Computed values

According to MACE-MPA-0 (machine-learned potential), FeMoPSb (space group Pm) has a ΔHf of -0.2 eV/atom. At the DFT (PBEsol) level, In₄NP₂As (space group R3m) shows a ΔHf of 0.0 eV/atom. According to PET-OMAD-S (machine-learned potential), HfMoN₂ (space group P6̄m2) has a ΔHf of -1.1 eV/atom. According to PET-OMat-S (machine-learned potential), L12 Ni₃Pd has a ΔHf of 0.0 eV/atom. According to r2SCAN meta-GGA, AgAlTe₂ (space group I4̄2d) has a ΔHf of -0.4 eV/atom. At the WC level, In₃GaAl₂N₆ (space group Cm) (remark: doubtful: it includes the strain energy of another functional's geometry) shows a ΔHf of -0.5 eV/atom. According to DFT (PBE), β-Ge₃N₄ (space group P6₃/m) (remark: doubtful: it includes the strain energy of another functional's geometry) has a ΔHf of 0.0 eV/atom. When Ge3N4 (phase not stated) is measured, the formation enthalpy is -15.7 kcal/mol (298 K). According to PBEsol+D3(BJ), Na₂CdS₂ (space group Ibam) (remark: doubtful: it includes the strain energy of another functional's geometry) has a ΔHf of -1.0 eV/atom. At the DFT (PBE) level, HfSn₂ (space group P6₂22) (remark: doubtful: it includes the strain energy of another functional's geometry) shows a ΔHf of -0.2 eV/atom. According to PBE+D3, a freestanding sheet of SbAsP₂ (space group P1) (1 layer) (remark: doubtful: it includes the strain energy of another functional's geometry) has a ΔHf of 0.2 eV/atom. According to rev-vdW-DF2, a freestanding sheet of PbSnSe₃ (space group R3m) (1 layer) has a ΔHf of -0.3 eV/atom. According to r2SCAN meta-GGA, Li₂Ag₂Sn₂Sb₃As (space group Fmm2) (remark: doubtful: it includes the strain energy of another functional's geometry) has a ΔHf of -0.2 eV/atom. At the DFT (PBEsol) level, B1 AgCl shows a ΔHf of -0.4 eV/atom. When it is measured, the formation enthalpy is -30.36 kcal/mol (NaCl type, 298 K). According to r2SCAN meta-GGA, Al3PAs2 (space group P3m1) has a ΔHf of -0.7 eV/atom. According to r2SCAN meta-GGA, Ta2Nb2MoWP6 (space group Amm2) has a ΔHf of -0.9 eV/atom. According to PET-OMat-S (machine-learned potential), Pd3Pt5Se8 (space group P1) has a ΔHf of -0.3 eV/atom.